First-principles data

Calculations on ScHfSb (I4/mmm, #139) with r2SCAN yield a quadrupole coupling size (Hf) of 894 MHz, a highest NQR line (Hf) of 191 MHz, a field gradient Vzz (Sb) of -0.18 ×10²¹ V/m², a field gradient's asymmetry (Sb) of 0.00, a quadrupole coupling size (Sb) of 2.33 MHz and a highest NQR line (Sb) of 0.700 MHz.

Calculations on Pd4BBi (C2/c, #15) with r2SCAN yield a quadrupole coupling size (Bi) of 201 MHz and a highest NQR line (Bi) of 33.0 MHz.

With r2SCAN, we obtain for Sr2Mg2Zn15 (R-3m, #166) a quadrupole coupling size (Mg) of 2.60 MHz and a highest NQR line (Mg) of 0.780 MHz.

Calculations on Ca(SCN)2·4H2O (P3221, #154) with r2SCAN+rVV10 yield a quadrupole coupling size (S) of 36.6 MHz and a highest NQR line (S) of 18.3 MHz.

With r2SCAN, we obtain for MnNiRhPt (Pmmm, #47) a quadrupole coupling size (Ni) of 5.13 MHz, a highest NQR line (Ni) of 2.74 MHz, a field gradient Vzz (Rh) of -3.13 ×10²¹ V/m² and a field gradient's asymmetry (Rh) of 0.37.

Calculations on TmZnGa (P63/mmc) with r2SCAN yield a quadrupole coupling size (Ga) of 18.7 MHz and a highest NQR line (Ga) of 9.34 MHz.

With r2SCAN+U, we obtain for Ca4Mn2O7 (Cmce) a quadrupole coupling size (Mn) of 21.1 MHz and a highest NQR line (Mn) of 5.73 MHz.

Calculations on Sr2CaSn6 (C2/m, #12) with r2SCAN yield a quadrupole coupling size (Ca) of 0.680 MHz and a highest NQR line (Ca) of 0.135 MHz.

With r2SCAN, we obtain for IrPdIn2 (P4/mmm) a quadrupole coupling size (In) of 61.8 MHz and a highest NQR line (In) of 10.3 MHz.

With r2SCAN, we obtain for K4(O2)6Br (Im-3, #204) a quadrupole coupling size (Br) of 0.135 MHz, a highest NQR line (Br) of 0.071 MHz, a field gradient Vzz (O) of 18.3 ×10²¹ V/m², a field gradient's asymmetry (O) of 0.80, a quadrupole coupling size (O) of 11.4 MHz and a highest NQR line (O) of 3.10 MHz.

Calculations on CsRbTlSb (Imm2, #44) with r2SCAN+rVV10 yield a quadrupole coupling size (Rb) of 4.99 MHz, a highest NQR line (Rb) of 2.56 MHz, a field gradient Vzz (Tl) of 56.3 ×10²¹ V/m², a field gradient's asymmetry (Tl) of 0.12, a field gradient Vzz (Sb) of 0.53 ×10²¹ V/m² and a field gradient's asymmetry (Sb) of 0.75.

With r2SCAN+U, we obtain for Sr2La2MgMnO8 (P4/mmm, #123) a quadrupole coupling size (La) of 13.6 MHz, a highest NQR line (La) of 2.92 MHz, a field gradient Vzz (Mg) of 3.50 ×10²¹ V/m², a field gradient's asymmetry (Mg) of 0.00, a quadrupole coupling size (Mg) of 16.8 MHz and a highest NQR line (Mg) of 5.05 MHz.